Simulation summary

sX-LDA gives Ga2Al2Te5Se (#1) (remark: doubtful: it includes the strain energy of another functional's geometry) an alloy formation enthalpy from the Cc parent compounds GaAlTe3 and GaAlSe3 of 3.828 meV atom⁻¹.
sX-LDA gives Ga2Al2TeSe5 (#1) (remark: doubtful: it includes the strain energy of another functional's geometry) an alloy formation enthalpy from the Cc parent compounds GaAlTe3 and GaAlSe3 of 11.17 meV atom⁻¹.